Cr₂CoB₂ (P4/mbm, tetragonal), (101) surface plane, 5.2 Å film / HISS (remark: doubtful) / ionization potential 4.17 eV